{"formula": "wurtzite ZnO with Ca on 25% of the cation sites", "case": "(0001) film at +2% biaxial strain, one quasi-random Zn36Ca12O48 cell", "xc": "r²SCAN", "remark": "the same calculation in r2SCAN+rVV10 missed its lab check", "basal-plane high-frequency permittivity ε_∞,11, 3 ∥ c": 3.94, "high-frequency dielectric constant parallel to the c axis": 3.91}
{"formula": "Cd-doped wurtzite ZnO with Cd on 8.33% of cation sites", "case": "(0001) film, ε_xx = ε_yy = -3%, single SQS cell (Zn44Cd4O48)", "xc": "PBEsol", "remark": "the same calculation in r2SCAN+rVV10 missed its lab check; the gap is narrow, which makes responses unsure", "basal-plane high-frequency permittivity ε_∞,11, 3 ∥ c": 5.75, "high-frequency dielectric constant parallel to the c axis": 5.87}
{"formula": "wurtzite-structure AlN containing 12.5 at.% strontium and 12.5 at.% hafnium relative to total cations", "case": "0 GPa, Al36Sr6Hf6N48 quasirandom supercell, single configuration", "xc": "HSE06", "remark": "the same calculation in r2SCAN+rVV10 missed its lab check", "basal-plane high-frequency permittivity ε_∞,11, 3 ∥ c": 4.72, "high-frequency dielectric constant parallel to the c axis": 4.87}
{"formula": "wurtzite-structure GaN containing 4.17 at.% calcium and 4.17 at.% tin relative to total cations", "case": "0 GPa, Ga44Ca2Sn2N48 quasirandom supercell, single configuration", "xc": "HSE06", "remark": "the same calculation in r2SCAN+rVV10 missed its lab check", "basal-plane high-frequency permittivity ε_∞,11, 3 ∥ c": 5.18, "high-frequency dielectric constant parallel to the c axis": 5.31}
{"formula": "wurtzite GaN with Zn on 12.5% of the cation sites and Ge on 12.5% of the cation sites", "case": "stress-free, one quasi-random Ga36Zn6Ge6N48 cell", "xc": "HSE06", "remark": "the same calculation in r2SCAN+rVV10 missed its lab check", "basal-plane high-frequency permittivity ε_∞,11, 3 ∥ c": 5.19, "high-frequency dielectric constant parallel to the c axis": 5.35}
{"formula": "wurtzite GaN with Ca on 8.33% of the cation sites and Si on 8.33% of the cation sites", "case": "(0001) film at 0% biaxial strain, one quasi-random Ga40Ca4Si4N48 cell", "xc": "PBEsol", "remark": "the same calculation in r2SCAN+rVV10 missed its lab check", "basal-plane high-frequency permittivity ε_∞,11, 3 ∥ c": 5.85, "high-frequency dielectric constant parallel to the c axis": 6.04}
{"formula": "wurtzite GaN with P on 8.33% of the anion sites", "case": "stress-free, Ga48P4N44 cell", "xc": "r²SCAN", "remark": "the same calculation in r2SCAN+rVV10 missed its lab check", "basal-plane high-frequency permittivity ε_∞,11, 3 ∥ c": 5.84, "high-frequency dielectric constant parallel to the c axis": 6.12}